{"compound": "hcp Ti", "system": "Cr–vacancy pair, lowest-energy state along the hop path", "method": "PBEsol", "remark": "a rival form or path lies close; this method missed its lab check", "lowest principal value of the elastic dipole (positive if it expands the crystal) [eV]": -15.1, "middle principal value of the elastic dipole (positive if it expands the crystal) [eV]": -12.4, "highest principal value of the elastic dipole (positive if it expands the crystal) [eV]": -2.9}
{"compound": "wurtzite GaN", "space_group": "P63mc", "system": "Sc on Ga's site next to interstitial H, in its lowest form at each charge", "method": "r2SCAN", "remark": "not checked against measurements", "lowest principal value of the elastic dipole (positive if it expands the crystal) (charge +1, Fermi level at the valence band top) [eV]": 7.5, "middle principal value of the elastic dipole (positive if it expands the crystal) (charge +1, Fermi level at the valence band top) [eV]": 11.3, "highest principal value of the elastic dipole (positive if it expands the crystal) (charge +1, Fermi level at the valence band top) [eV]": 13.7}
{"compound": "monoclinic HfO2", "system": "defect pair of a C atom occupying an O lattice site and a Ta atom occupying a Hf lattice site, most stable configuration of each charge state", "method": "r2SCAN", "remark": "the supercell may bias an open shell's anisotropy; not checked against measurements", "lowest principal value of the elastic dipole (positive if it expands the crystal) (charge +2, Fermi level at the valence band top) [eV]": -3.1, "middle principal value of the elastic dipole (positive if it expands the crystal) (charge +2, Fermi level at the valence band top) [eV]": 1.8, "highest principal value of the elastic dipole (positive if it expands the crystal) (charge +2, Fermi level at the valence band top) [eV]": 6.1}
{"compound": "cubic BN", "system": "Cr in an interstitial position, lowest-energy state along the hop path", "method": "PBEsol", "remark": "not checked against measurements", "lowest principal value of the elastic dipole (positive if it expands the crystal) (charge 0) [eV]": 22.2, "middle principal value of the elastic dipole (positive if it expands the crystal) (charge 0) [eV]": 38.4, "highest principal value of the elastic dipole (positive if it expands the crystal) (charge 0) [eV]": 59.8}
{"compound": "argutite (GeO2)", "system": "defect pair of a Ga atom occupying a Ge lattice site and a Ga atom occupying a Ge lattice site, most stable configuration of each charge state", "method": "HSE06", "remark": "the supercell may bias an open shell's anisotropy; not checked against measurements", "lowest principal value of the elastic dipole (positive if it expands the crystal) (charge 0) [eV]": 1.5, "middle principal value of the elastic dipole (positive if it expands the crystal) (charge 0) [eV]": 15.5, "highest principal value of the elastic dipole (positive if it expands the crystal) (charge 0) [eV]": 20.2}
{"compound": "sphalerite (ZnS)", "system": "defect pair of a Sn atom occupying a Zn lattice site and a vacant Zn site, lowest-energy state along the hop path", "method": "HSE06", "remark": "a rival form or path lies close; not checked against measurements", "lowest principal value of the elastic dipole (positive if it expands the crystal) (charge 0) [eV]": 1.7, "middle principal value of the elastic dipole (positive if it expands the crystal) (charge 0) [eV]": 1.7, "highest principal value of the elastic dipole (positive if it expands the crystal) (charge 0) [eV]": 2.0}
{"compound": "Ge", "system": "defect pair of a substitutional S impurity and a substitutional Sn impurity, most stable configuration of each charge state", "method": "HSE06", "lowest principal value of the elastic dipole (positive if it expands the crystal) (charge +1, Fermi level at the valence band top) [eV]": 4.2, "middle principal value of the elastic dipole (positive if it expands the crystal) (charge +1, Fermi level at the valence band top) [eV]": 8.1, "highest principal value of the elastic dipole (positive if it expands the crystal) (charge +1, Fermi level at the valence band top) [eV]": 8.1}
{"compound": "4H-SiC", "space_group": "P63mc", "system": "P on Si's site next to S on C's site, in its lowest form at each charge", "method": "DD-r2SCAN", "remark": "the pair may not be bound; not checked against measurements", "lowest principal value of the elastic dipole (positive if it expands the crystal) (charge +3, Fermi level at the valence band top) [eV]": 2.1, "middle principal value of the elastic dipole (positive if it expands the crystal) (charge +3, Fermi level at the valence band top) [eV]": 15.3, "highest principal value of the elastic dipole (positive if it expands the crystal) (charge +3, Fermi level at the valence band top) [eV]": 16.8}
{"compound": "wurtzite ZnO", "space_group": "P63mc", "system": "Cu on Zn's site next to S on O's site, in its lowest form at each charge", "method": "HSE06", "remark": "not checked against measurements", "lowest principal value of the elastic dipole (positive if it expands the crystal) (charge 0) [eV]": 9.0, "middle principal value of the elastic dipole (positive if it expands the crystal) (charge 0) [eV]": 9.9, "highest principal value of the elastic dipole (positive if it expands the crystal) (charge 0) [eV]": 12.4}
{"compound": "AlN", "system": "defect pair of a Ge atom occupying an Al lattice site and a Li atom occupying an Al lattice site, most stable configuration of each charge state", "method": "HSE06", "remark": "not checked against measurements", "lowest principal value of the elastic dipole (positive if it expands the crystal) (charge 0) [eV]": 2.4, "middle principal value of the elastic dipole (positive if it expands the crystal) (charge 0) [eV]": 6.1, "highest principal value of the elastic dipole (positive if it expands the crystal) (charge 0) [eV]": 6.3}
{"compound": "GaSb", "system": "defect pair of a vacant Sb site and H in an interstitial position, most stable configuration of each charge state", "method": "HSE06", "remark": "not checked against measurements", "lowest principal value of the elastic dipole (positive if it expands the crystal) (charge +2, Fermi level at the valence band top) [eV]": 5.8, "middle principal value of the elastic dipole (positive if it expands the crystal) (charge +2, Fermi level at the valence band top) [eV]": 6.7, "highest principal value of the elastic dipole (positive if it expands the crystal) (charge +2, Fermi level at the valence band top) [eV]": 6.7}
{"compound": "baddeleyite (ZrO2)", "system": "defect pair of a C atom occupying an O lattice site and a Ti atom occupying a Zr lattice site, most stable configuration of each charge state", "method": "DD-r2SCAN", "remark": "not checked against measurements", "lowest principal value of the elastic dipole (positive if it expands the crystal) (charge -2, Fermi level at the valence band top) [eV]": -1.9, "middle principal value of the elastic dipole (positive if it expands the crystal) (charge -2, Fermi level at the valence band top) [eV]": 2.7, "highest principal value of the elastic dipole (positive if it expands the crystal) (charge -2, Fermi level at the valence band top) [eV]": 9.7}
{"compound": "ordered Hf0.5Zr0.5O2", "space_group": "Pc, No. 7", "system": "defect pair of a W atom occupying a Hf lattice site and an Y atom occupying a Zr lattice site, ordered alloy, lowest-energy configuration for each charge state", "method": "HSE06", "remark": "not checked against measurements", "lowest principal value of the elastic dipole (positive if it expands the crystal) (charge +1, Fermi level at the valence band top) [eV]": -0.9, "middle principal value of the elastic dipole (positive if it expands the crystal) (charge +1, Fermi level at the valence band top) [eV]": 3.1, "highest principal value of the elastic dipole (positive if it expands the crystal) (charge +1, Fermi level at the valence band top) [eV]": 8.5}
{"compound": "CuAu-I ordered InGaAs2", "space_group": "P-4m2", "system": "Ta on Ga's site, an ordered alloy, in its lowest form at each charge", "method": "HSE06", "remark": "not checked against measurements", "lowest principal value of the elastic dipole (positive if it expands the crystal) (charge +2, Fermi level at the valence band top) [eV]": 0.6, "middle principal value of the elastic dipole (positive if it expands the crystal) (charge +2, Fermi level at the valence band top) [eV]": 6.6, "highest principal value of the elastic dipole (positive if it expands the crystal) (charge +2, Fermi level at the valence band top) [eV]": 6.6}
{"compound": "Si", "system": "defect pair of a substitutional Se impurity and Ni in an interstitial position, most stable configuration of each charge state", "method": "r2SCAN", "lowest principal value of the elastic dipole (positive if it expands the crystal) (charge +1, Fermi level at the valence band top) [eV]": 3.4, "middle principal value of the elastic dipole (positive if it expands the crystal) (charge +1, Fermi level at the valence band top) [eV]": 6.2, "highest principal value of the elastic dipole (positive if it expands the crystal) (charge +1, Fermi level at the valence band top) [eV]": 9.1}
{"compound": "rock-salt TaC", "space_group": "Fm-3m", "system": "In on Ta's site next to a vacancy of Ta, in the lowest form on its migration path", "method": "RPBE", "remark": "a rival form or path lies close; not checked against measurements", "lowest principal value of the elastic dipole (positive if it expands the crystal) [eV]": 2.1, "middle principal value of the elastic dipole (positive if it expands the crystal) [eV]": 4.6, "highest principal value of the elastic dipole (positive if it expands the crystal) [eV]": 4.6}
{"compound": "alpha-Al2O3", "system": "defect pair of a S atom occupying an O lattice site and a vacant O site, lowest-energy state along the hop path", "method": "r2SCAN", "remark": "a rival form or path lies close; not checked against measurements", "lowest principal value of the elastic dipole (positive if it expands the crystal) (charge 0) [eV]": 14.3, "middle principal value of the elastic dipole (positive if it expands the crystal) (charge 0) [eV]": 18.0, "highest principal value of the elastic dipole (positive if it expands the crystal) (charge 0) [eV]": 28.0}
{"compound": "MgO", "system": "defect pair of a Cd atom occupying a Mg lattice site and a vacant Mg site, lowest-energy state along the hop path", "method": "HSE06", "remark": "not checked against measurements", "lowest principal value of the elastic dipole (positive if it expands the crystal) (charge -2, Fermi level at the valence band top) [eV]": 12.2, "middle principal value of the elastic dipole (positive if it expands the crystal) (charge -2, Fermi level at the valence band top) [eV]": 13.9, "highest principal value of the elastic dipole (positive if it expands the crystal) (charge -2, Fermi level at the valence band top) [eV]": 15.4}
{"compound": "C", "space_group": "Fd-3m, No. 227", "system": "Be–vacancy pair, most stable configuration of each charge state", "method": "HSE06", "lowest principal value of the elastic dipole (positive if it expands the crystal) (charge 0) [eV]": -16.7, "middle principal value of the elastic dipole (positive if it expands the crystal) (charge 0) [eV]": 9.1, "highest principal value of the elastic dipole (positive if it expands the crystal) (charge 0) [eV]": 9.1}
{"compound": "beta-Si3N4", "system": "defect pair of a Mg atom occupying a Si lattice site and H in an interstitial position, most stable configuration of each charge state", "method": "r2SCAN", "remark": "not checked against measurements", "lowest principal value of the elastic dipole (positive if it expands the crystal) (charge -1, Fermi level at the valence band top) [eV]": 12.2, "middle principal value of the elastic dipole (positive if it expands the crystal) (charge -1, Fermi level at the valence band top) [eV]": 19.1, "highest principal value of the elastic dipole (positive if it expands the crystal) (charge -1, Fermi level at the valence band top) [eV]": 20.8}
{"compound": "cubic Y2O3", "system": "Ru in an interstitial position, lowest-energy state along the hop path", "method": "r2SCAN", "remark": "the supercell may bias an open shell's anisotropy; not checked against measurements", "lowest principal value of the elastic dipole (positive if it expands the crystal) (charge +2, Fermi level at the valence band top) [eV]": 3.9, "middle principal value of the elastic dipole (positive if it expands the crystal) (charge +2, Fermi level at the valence band top) [eV]": 3.9, "highest principal value of the elastic dipole (positive if it expands the crystal) (charge +2, Fermi level at the valence band top) [eV]": 11.1}
{"compound": "alpha-quartz SiO2", "space_group": "P3221, No. 154", "system": "defect pair of a C atom occupying an O lattice site and a P atom occupying a Si lattice site, most stable configuration of each charge state", "method": "HSE06", "remark": "the supercell may bias an open shell's anisotropy; not checked against measurements", "lowest principal value of the elastic dipole (positive if it expands the crystal) (charge 0) [eV]": -2.8, "middle principal value of the elastic dipole (positive if it expands the crystal) (charge 0) [eV]": -0.7, "highest principal value of the elastic dipole (positive if it expands the crystal) (charge 0) [eV]": 3.3}
{"compound": "β-Ga2O3", "space_group": "C2/m, No. 12", "system": "defect pair of a S atom occupying an O lattice site and a vacant O site, lowest-energy state along the hop path", "method": "PBEsol", "remark": "a rival form or path lies close; not checked against measurements", "lowest principal value of the elastic dipole (positive if it expands the crystal) (charge 0) [eV]": 1.0, "middle principal value of the elastic dipole (positive if it expands the crystal) (charge 0) [eV]": 6.6, "highest principal value of the elastic dipole (positive if it expands the crystal) (charge 0) [eV]": 13.0}
{"compound": "W", "space_group": "Im-3m", "system": "Pt on W's site next to a vacancy of W, in the lowest form on its migration path", "method": "r2SCAN", "remark": "the same calculation in PBEsol missed its lab check", "lowest principal value of the elastic dipole (positive if it expands the crystal) [eV]": -15.6, "middle principal value of the elastic dipole (positive if it expands the crystal) [eV]": -12.3, "highest principal value of the elastic dipole (positive if it expands the crystal) [eV]": -12.3}